DFT results

low-density amorphous InGaZnO4 (4.75 g/cm³), O atom (of a hydroxyl; neighbours Zn at 1.91 Å (which has 3 O), Ga at 1.95 Å (4 O); H at 0.972 Å; 0.97 Å from the defect) at interstitial H (charge +1; as a hydroxyl; nearest metals Zn at 2.4 Å, Ga at 2.5 Å, Zn at 2.7 Å, Zn at 3.3 Å and Zn at 3.3 Å)
functional: r²SCAN with half a core hole
remark: such values missed their lab check; a learned potential made the glass; includes a lasting rearrangement of the glass
defect-induced shift of the same atom's O K-edge onset: 1.90 eV
O K-edge absorption centroid shift relative to the same atom without the defect: 1.32 eV